{"formula": "clean Ta(110) single-crystal surface", "case": "ordered monolayer of the carboxylic acid C7H6O2 (R-COOH → RCOO* + ½ H2, R = phenyl), surface density 5.21 molecules per nm², 2 in each cell", "xc": "rev-vdW-DF2", "remark": "a carboxylate has bent over, and binds through its carbon too", "⟨N_bonds⟩ (molecule–surface) [per molecule]": 7, "average O–Ta bond length (molecule–surface) [Å]": 2.17, "average C–Ta bond length (molecule–surface) [Å]": 2.59}
{"formula": "CF2 on clean Ag(111)", "case": "undissociated, 0.87 molecules/nm²", "xc": "vdW-DF2", "shortest adsorbate–surface C–Ag distance [Å]": 2.34}
{"formula": "amorphous oxide with a metal composition of In:Ga:Zn = 2:1:3", "case": "nearest metal to an H on metal at an O vacancy holding two H (charge 0)", "xc": "HSE06 ΔSCF on r²SCAN geometries", "remark": "not checked against measurements; a learned potential made the glass", "Zn 2p ⟨ΔEb⟩ over 6 Zn sites (zero at the mean Zn binding energy of the film without defects) [eV]": 0.26, "lowest shift in Zn 2p core-electron binding energy (ΔCEBE) among 6 zinc sites, measured from the zinc mean in the defect-free film [eV]": -0.22, "maximum ΔEB(Zn 2p) over 6 Zn-occupied sites, referenced to the mean for Zn in the defect-free film [eV]": 1.04, "intersite spread in the chemical shift of the Zn 2p photoelectron binding energy (1σ, restricted to the 6 sites where that atom is Zn) [eV]": 0.50}
{"formula": "isolated Pt adatom at a close-packed step edge of Ir(100)", "xc": "PBEsol", "remark": "the same calculation in r2SCAN+rVV10 missed its lab check on barriers", "activation energy for adatom hopping on the upper terrace [eV]": 1.064, "hop barrier for an adatom attached at the step's foot, moving along the step [eV]": 0.813, "step-descent barrier by hopping, from the upper step edge [eV]": 1.283, "EES (hopping), descent saddle relative to terrace saddle [eV]": 0.138, "step-down diffusion barrier via atomic exchange, relative to the upper-edge site [eV]": 1.691, "excess energy of the exchange-descent transition state over the terrace-diffusion transition state [eV]": 0.546}